According to r2SCAN+rVV10//PBE0-D3(BJ), the gas-phase reaction CH3C(CH3)C(CH3)CH3 → CH3C(CH2)C(CH3)CH3 + H (remark: not checked against measurements) has a heat of reaction, ΔH, at 298 K of 331.0 kJ mol⁻¹. At the r2SCAN-D4//ωB97X-D3(BJ) level, the gas-phase dissociation MoCl2(OEt) → MoCl2 + OEt (remark: not checked against measurements; a structure keeps a stray imaginary mode) shows a ΔE_diss(0 K) of 3.78 eV. At the RPBE//rev-vdW-DF2 level, the reaction Mo((CH3)3CN)2Cl2* → Mo((CH3)3CN)2Cl* + Cl* on Mo(110) (remark: this method puts whole depositions too far uphill) shows a ΔE_r (each adsorbed species calculated separately) of -0.11 eV. At the r2SCAN meta-GGA level, an O atom (bonded to 3 Ga; 2.75 Å from the defect) at interstitial H (charge -1; as a hydroxyl; nearest metals Ga at 2.4 Å, Zn at 2.4 Å, Ga at 2.7 Å, Ga at 2.9 Å and Ga at 2.9 Å) in Ga-Zn-O in the amorphous phase (Ga:Zn at. ratio 2:1) (remark: not checked against measurements; a learned potential made the glass; metals trap two of the electrons, and in HSE06 such forms are almost never as stable as charge +1; includes a lasting rearrangement of the glass; without the cell's charged background, about 0.2 eV higher per unit of positive charge; with the core hole its sign may differ) shows an O 1s XPS binding energy shift (initial-state approximation) referenced to the mean of all O sites in the defect-free film of 0.23 eV and an O 1s binding energy shift in the initial-state approximation, relative to the same atom without the defect of -0.07 eV. At the r2SCAN with semicore states level, an O atom (bonded to 2 In and 1 Ga at 1.82 to 2.14 Å) in low-density amorphous InGaZnO4 (5.24 g/cm³) (quenched structure 3, no defects) (remark: such values missed their lab check; a learned potential made the glass) shows a ¹⁷O quadrupolar coupling constant C_Q of 4.85 MHz. At the RPBE//rev-vdW-DF2 level, Ir(CH2CHCH)(CO)3/IrSi(011), Si-terminated, axes b < a < c (remark: the same calculation in rev-vdW-DF2 missed its lab check; some starts fell apart, so it may be short-lived) shows a formation energy w.r.t. Ir(s) + CH4(g) + H2O(g) + H2(g) of 9.55 eV. According to rev-vdW-DF2//r2SCAN+rVV10, the reaction [C2H5O]* + Ru(EtCp)2 → EtCp* + [C2H5O]Ru(EtCp) (Ru(EtCp)2 = bis(ethylcyclopentadienyl)ruthenium) at a full inhibitor layer of ethanol (bound by EtOH + OH* → C2H5O* + H2O; 4.7 per nm²), less one molecule per cell, on a-Ta2O5 slab with 4.7 surface OH per nm² (1.27 nm² surface unit cell) (remark: not checked against measurements; one patch of a glass that a learned potential made; the slab has a lower form) has a reaction energy to the fully separated products, referenced to the separated reactants of 2.54 eV. At the r2SCAN+rVV10 level, the reaction Si-H* + SiCl4 → Si-SiCl3* + HCl (ligand exchange on a hydrogen-ended surface) on Si(111) slab whose topmost Si atoms each carry one H (1.15 nm² surface cell) (remark: its k-points omit Γ, so the gap may be too wide) shows an E_HOMO (slab, vs. vacuum, before reaction) of -5.05 eV, a pre-reaction slab LUMO (vs. vacuum) of -3.62 eV and an E_HOMO − E_vac of the slab after the reaction step with any gaseous product removed of -5.36 eV. At the ωB97M-V//r2SCAN+rVV10 level, the ligand transfer F* + BCl3 → Cl* + BFCl2, which hands Cl to a top Sc atom (originally bonded to 5 F) on ScF3(100) slab at its fivefold-coordinated site (surface unit cell of 1.62 nm²) (remark: r2SCAN+rVV10 missed its lab check on barriers; a higher saddle may lie on the way; a lower path may exist) shows an activation energy E_a, referenced to the adsorbed state of 0.28 eV and an overall activation energy with desorption included, taken as the largest climb from any state to a later one of 1.30 eV. According to r2SCAN on r2SCAN+rVV10 geometries, a Mo atom (bonded to 6 F, and to O of the surface) of intact adsorbed MoF6 on amorphous HfO2 surface with OH at an areal density of 6.7 nm⁻² (θ = 0.84 nm⁻²) (remark: one small patch, and a learned potential made the glass; partly dissociated, with a bond stretched by over 18%; a bond of the surface opens; less sure, as electrons probably drifted into a level that the hole pulls down) has a net Bader charge of the core-ionized molybdenum atom, core-hole charge included of 2.74 e and an adsorbate Bader electron gain in the core-hole state (overstates charge transfer) of 0.62. At the r2SCAN on r2SCAN+rVV10 geometries level, one N2 molecule in amorphous phase of Si2N2O (lowest-energy interstitial site of one cell, centre 2.62 Å from the nearest pristine host atom, shortest contact with the host N···O 2.55 Å) (remark: not checked against measurements; a learned potential made the glass; for the intact gas, which may also react with the glass) shows a solution energy (relative to the free gas, negative if bound) of 0.52 eV. At the PBE0-D3(BJ) level, the gas-phase reaction Mg(vinyl)2 → MgH(vinyl) + C2H2 shows a transition-state imaginary wavenumber (magnitude) of 721 1/cm, a breaking C-H bond length in the transition state of 1.902 angstrom, a breaking Mg-C bond length in the transition state of 2.245 angstrom and a R_TS(Mg-H) for bond formation of 1.763 angstrom. According to r2SCAN+rVV10//rev-vdW-DF2, the reaction MoCpN* → Mo(Cp)* + N* on Mo/N-terminated β-Mo2N(001) (remark: the same calculation in rev-vdW-DF2 missed its lab check) has an activation energy from the adsorbed reactant of 0.56 eV. According to r2SCAN+rVV10, the reaction Hf(NMe2)4 → C8H23HfN4* + H* (by C-H scission; Hf(NMe2)4 = tetrakis(dimethylamido)hafnium) at a full inhibitor layer of benzaldehyde (bound by benzaldehyde → C7H5O* + ½ H2; 2.0 per nm²), less one molecule per cell, on bare W(110) (1.48 nm² cell) has a Bader atomic charge of the W atom taking part in the reaction, at the transition state of 0.21 e, a Bader atomic charge of the C atom taking part in the reaction, at the transition state of 0.14 e and a Bader atomic charge of the H atom taking part in the reaction, at the transition state of -0.15 e. According to transition-state theory on rev-vdW-DF2//r2SCAN+rVV10, the reaction O-[C3H9Si]* + Ru(EtCp)(dmpd) → O-Ru(EtCp)* + [C3H9Si]dmpd (Ru(EtCp)(dmpd) = (2,4-dimethylpentadienyl)(ethylcyclopentadienyl)ruthenium) at a full inhibitor layer of (dimethylamino)trimethylsilane (bound by SiMe3(NMe2) + H* → SiC3H9* + C2H7N; 0.7 per nm²) on methylated amorphous SiO2 with 2.8 Si-CH3/nm² and 1.4 OH/nm² (model of SiOCH) (10 Pa gas pressure, 1.45 nm² cell) (remark: not checked against measurements; one patch of a glass that a learned potential made; the slab may have a lower form; with estimated vibrations) has a log10 of the site-normalized net reaction rate in s⁻¹ at 150 °C, with competing channels neglected of -33.1, a log10 of the site-normalized net reaction rate in s⁻¹ at 250 °C, with competing channels neglected of -27.1 and a log10 of the site-normalized net reaction rate in s⁻¹ at 350 °C, with competing channels neglected of -22.9. At the RPBE//r2SCAN+rVV10 level, the reaction 2 P (top layer) → P2(g) + a dimer vacancy (desorption of a group V dimer) at the two atoms of one dimer (bare P and bare P) on unpassivated, adsorbate-free Ge(001) surface, 2×1 (surface cell area 2.56 nm²) (remark: not checked against measurements; no saddle was found) shows an activation energy of 2.71 eV.